Computed values

formula; space group; functional; remark; Sc2Rh4ZnGa–Sc2Rh4ZnCd mixing energy (P4/mmm endmembers as reference) [meV per atom]
Sc4Rh8Zn2CdGa; I4/mmm; r²SCAN; doubtful; -4.000